La2Pd2O7 [#227] by HSE06 hybrid DFT -> total magnetic moment per atom 0.0 μB per atom